First-principles data

Formula	Case	Functional	Remark	Result
dimerized Si(100) (2×1) with a monolayer of Cl, one on each dimer atom	surface Si atom (bonded to Cl and 2 Si, and to S of the adsorbate; 1.9 Å below the adsorbate-free surface's top heavy atom) beside reacted SO2 (inserted into a surface Si-Si bond), θ = 0.85 nm⁻²	PBEsol ΔSCF on r2SCAN+rVV10 geometries	its lab check passed, but had no case like this; other products may be lower	Si 2p3/2 XPS binding energy referred to the vacuum level of the surface before adsorption and calibrated to a single measured peak 105.89 eV; binding energy offset of the silicon 2p3/2 photoemission peak from the substrate's own peak 0.89 eV
clean (010) face of orthorhombic NiSi (Pnma, shortest axis b)	surface Si atom (bonded to 4 Ni and Si, and to O of the adsorbate; 0.2 Å above the adsorbate-free surface's top heavy atom) beside intact adsorbed N2O, θ = 0.89 nm⁻²	PBEsol ΔSCF on r2SCAN+rVV10 geometries	its lab check passed, but had no case like this; the thin slab distorts; the surface is metastable, as it has a lower form; at best metastable, as a reacted form is lower; a bond of the surface opens	Si 2p3/2 core-level binding energy relative to EF (calibrated against one experimental peak) 99.95 eV; binding energy offset of the silicon 2p3/2 photoemission peak from the substrate's own peak 0.18 eV
amorphous SiO2 with 4.1 Si-CH3 per nm²	surface Si atom (bonded to 2 O and 2 C; 1.8 Å below the surface's top heavy atom)	r2SCAN ΔSCF on r2SCAN+rVV10 geometries	its lab check passed, but had no case like this; one small patch, and a learned potential made the glass	Si 2p3/2 BE (vs. E_vac, one-point calibration to experiment) 106.66 eV; binding energy offset of the silicon 2p3/2 photoemission peak from the substrate's own peak -1.43 eV; Si 2p3/2 initial-state shift vs. the substrate line -1.25 eV; relaxation contribution to the Si 2p3/2 chemical shift with respect to the substrate peak -0.18 eV
β-Si3N4(0001) with 6.0 F and 6.0 NH per nm²	-	r2SCAN ΔSCF on r2SCAN+rVV10 geometries	its lab check passed, but had no case like this	Si 2p3/2 core-level binding energy of an interior atom about 4 Å below the surface (relative to vacuum, calibrated against one experimental peak) 106.79 eV; N 1s core-level binding energy of an interior atom about 4 Å below the surface (relative to vacuum, calibrated against one experimental peak) 402.71 eV
clean CoSi2(111) with the surface stacking sequence Si/Co/Si	surface Si atom (bonded to 4 Co and 2 Si, and to C of the adsorbate; 1.4 Å below the adsorbate-free surface's top heavy atom) beside reacted CF2 (split into CF (on Co and Si) and F (on Si)), θ = 0.91 nm⁻²	PBEsol ΔSCF on r2SCAN+rVV10 geometries	its lab check passed, but had no case like this; other products may be lower	Si 2p3/2 core-level binding energy relative to EF (calibrated against one experimental peak) 99.69 eV; binding energy offset of the silicon 2p3/2 photoemission peak from the substrate's own peak 0.12 eV